Computed values

formula	space group	functional	result
(113) Sr(N₃)₂ surface	#70	DFT-r2SCAN	surface energy γ 0.3 J m⁻²
RaSrTi2O6	I4mm	HSE06, of the electrons alone, at long wavelengths	birefringence Δn 0.116; refraction index 2.184